Within DFT-r2SCAN, Y2Pt4InGa3 (P-4m2) is found to have a R at λ = 450 nm of 39 %, a R at λ = 550 nm of 52 %, a R at λ = 633 nm of 56 % and a R at λ = 650 nm of 60 %.
Sr₂MgPt₃Zn₄ (P-4m2, no. 115) was studied in DFT-r2SCAN, where its R at λ = 450 nm equals 52 %, its R at λ = 550 nm equals 64 %, its R at λ = 633 nm equals 66 % and its R at λ = 650 nm equals 65 %.
Within r2SCAN+rVV10, Ba2GaSbN (P21/m) is found to have a R at λ = 450 nm of 35 %, a R at λ = 550 nm of 31 %, a R at λ = 633 nm of 30 % and a R at λ = 650 nm of 30 %.
Within DFT-r2SCAN, PdAu₂Zn (P4/mmm, no. 123) is found to have a R at λ = 450 nm of 52 %, a R at λ = 550 nm of 61 %, a R at λ = 633 nm of 66 % and a R at λ = 650 nm of 66 %.